Formula	Symmetry	Theory	Cell volume per atom [Å³/atom]
K$_{2}$GaAlO$_{4}$	I$\bar{4}$, tetragonal	mBEEF	15
Hf$_{5}$InPt$_{4}$	C2/m, monoclinic	r2SCAN	21